{"compound": "clean Mo(110)", "system": "tricarbonyl(trimethylenemethane)ruthenium adsorbed on a full inhibitor layer of (dimethylamino)trimethylsilane (bound by SiMe3(NMe2) → SiC5H14N* + ½ H2; 2.0 per nm²), less one molecule per cell,, simulation cell cross-section 1.54 nm²", "method": "r2SCAN+rVV10", "remark": "the adsorbed molecule has taken so much charge that it has all but reacted", "shortest O–Mo distance between the molecule and the surface (O in the molecule, Mo in the surface) [Å]": 2.10, "shortest C–Mo distance between the molecule and the surface (C in the molecule, Mo in the surface) [Å]": 2.14, "height of the precursor's Ru relative to the undisturbed layer's topmost non-H atom [Å]": -2.4, "net QTAIM (Bader) charge of the adsorbed species [e]": -3.17}